According to PBE+D3, Cd<sub>6</sub>Te<sub>3</sub>SSe<sub>2</sub> (Cm, monoclinic) (remark: doubtful: it includes the strain energy of another functional's geometry) has a ΔH<sub>mix</sub> relative to Cd<sub>3</sub>S<sub>2</sub>Se (Cm) and Cd<sub>3</sub>Te<sub>2</sub>Se (Cm) of 5.385 meV/atom.